Calculations on CrInTeO₆ (P-31c, no. 163) with r²SCAN yield a lowest optical vibration at Γ of 111 cm⁻¹.
With r²SCAN, we obtain for PtRb₃O₄ (I4/mmm, no. 139) a lowest optical vibration at Γ of 56 cm⁻¹.
With r2SCAN+rVV10, we obtain for defect chalcopyrite In₂HgTe₄ (I-4, no. 82) a lowest optical vibration at Γ of 37 cm⁻¹, a highest vibration at Γ, with the longitudinal shift of 184 cm⁻¹ and a largest principal static permittivity of 14.1.
With r2SCAN+U, we obtain for VMgO₃ (P-1, no. 2) a lowest optical vibration at Γ of 209 cm⁻¹.
Calculations on Li2Tl2GeTe4 (Fmm2) with r2SCAN+rVV10 yield a lowest optical vibration at Γ of 25 cm⁻¹ and a highest vibration at Γ, with the longitudinal shift of 388 cm⁻¹.
With r2SCAN+rVV10, we obtain for lead-tin yellow type I (SnPb₂O₄) (P4₂/mbc, no. 135) a lowest optical vibration at Γ of 30 cm⁻¹ and a highest vibration at Γ, with the longitudinal shift of 620 cm⁻¹.
With r2SCAN+U, we obtain for VO (Pmmn, no. 59) a lowest optical vibration at Γ of 197 cm⁻¹.
Calculations on Hg3GeI2 (Cmce) with r2SCAN+rVV10 yield a lowest optical vibration at Γ of -11 cm⁻¹ and a highest vibration at Γ, with the longitudinal shift of 257 cm⁻¹.
With r2SCAN+rVV10, we obtain for CsSbAsS₄ (P-1, no. 2) a lowest optical vibration at Γ of 40 cm⁻¹, a highest vibration at Γ, with the longitudinal shift of 465 cm⁻¹ and a mean frequency of the polar vibrations of 78 cm⁻¹.
With r2SCAN+rVV10, we obtain for SnMgAg₂S₄ (P-42m, no. 111) a lowest optical vibration at Γ of 25 cm⁻¹, a highest vibration at Γ, with the longitudinal shift of 376 cm⁻¹ and a largest principal static permittivity of 8.45.
Calculations on Cr₈O₂₁ (P1, no. 1) with r²SCAN yield a lowest optical vibration at Γ of 32 cm⁻¹.
Calculations on HgCu₂SiTe₃S (Cm, no. 8) with r2SCAN+rVV10 yield a lowest optical vibration at Γ of 29 cm⁻¹, a highest vibration at Γ, with the longitudinal shift of 467 cm⁻¹ and a largest principal static permittivity of 17.9.
Calculations on Ag3TaTe4 (P-43m) with r2SCAN+rVV10 yield a lowest optical vibration at Γ of 34 cm⁻¹, a highest vibration at Γ, with the longitudinal shift of 201 cm⁻¹ and a polar coupling factor 1/ε∞ − 1/ε0 of 0.0102.
With r2SCAN+U, we obtain for rhombohedral FeBiO₃ (R3c, no. 161) a lowest optical vibration at Γ of 80 cm⁻¹.
Calculations on Ga4TeSe3 (P63mc) with r2SCAN+D4 yield a lowest optical vibration at Γ of 11 cm⁻¹, a highest vibration at Γ, with the longitudinal shift of 303 cm⁻¹ and a largest principal static permittivity of 10.87.
Calculations on Tl₄Sc₁₀O₃ (I4/mmm, no. 139) with r²SCAN yield a lowest optical vibration at Γ of 41 cm⁻¹ and a highest vibration at Γ, without the longitudinal shift of 472 cm⁻¹.